a mean-field microkinetic model on r2SCAN+rVV10//rev-vdW-DF2 (worse than guessing on published processes) run on thermal ALD of Ru on Ru(10-15) from Ru(C6H6)(chd), then O3, doses: 10 Pa for 2 s then 100 Pa for 10 s, with 5 s purges, chd: 1,3-cyclohexadiene (remark: this model missed its lab check; every site acts as a step edge in the model; the precursor already loosens a ligand as it lands; the model has no sink for the precursor's carbon, so any that stays limits growth; saturation is unsure, as dense layers rebuild the surface; unlimited, CVD-like growth from an endless supply of gas) finished: net areal density of Ru atoms added per cycle at 400 °C = 180 atoms/nm²
scalar-relativistic CCSD(T) run on Rb + La system (two neutral atoms in free space), lowest electronic state found, classical scattering by the repulsive part of the potential, by centre-of-mass energy (remark: not checked against measurements) finished: σ_m at 100 eV = 6.02 Å², σ_m at 300 eV = 3.61 Å²